Calculations on the CaIrSn (10-10) surface (#189) (12.4 Å film) with r2SCAN+SOC yield an E_surf of 1.16 J/m2.
Calculations on the FeCo2Pt5Ni2 (110) surface (#123) (3.8 Å film) with r2SCAN meta-GGA yield an E_surf of 2.21 J/m2.